| formula | case | functional | quadrupole coupling eQVzz/h of ¹¹B [MHz] | field-gradient asymmetry η | net spin on the atom (in its Voronoi cell) [electrons] | net s spin on the atom (in its PAW sphere) [electrons] | net p spin on the atom (in its PAW sphere) [electrons] |
|---|---|---|---|---|---|---|---|
| c-BN | complex of Si incorporated on the B sublattice and a B vacancy defect, charge -1, spin 1/2, about Cs symmetry, nucleus: B with 4 N at 1.52 to 1.59 Å, 1.52 Å from the atom with the most spin | DFT-HSE06 | 0.48 | 0.38 | -0.007 | -0.004 | -0.014 |